First-principles data

Within PBE+D3(BJ), a sheet of InSbTe3 (space group R3m) (number of layers: 2) (remark: doubtful) is found to have an electron affinity of 4.49 eV.
A neutral vacancy on the scandium sublattice (VSc) (site 2 of 2) in ordered Sc0.75In0.25N (space group I4/mmm) (32-atom supercell, referenced to the pure elements) was studied in DFT (PBEsol), where its defect formation energy equals 9.52 eV.
A neutral N vacancy (site 1 of 2) in HfTiN2Cl2 (space group Pmm2) (24-atom cell) was studied in DFT (PBEsol) (remark: doubtful: the moment doesn't fit the electron count, so bands are partly filled on this k-mesh), where its net spin moment of the cell equals 0.537 μB and its largest spin moment on one atom equals 0.154 μB.
the SrZnAlSi2 (11-20) surface (space group P3m1) (8.3 Å thick layer) was studied in DFT (PBE), where its surface energy equals 0.78 J/m².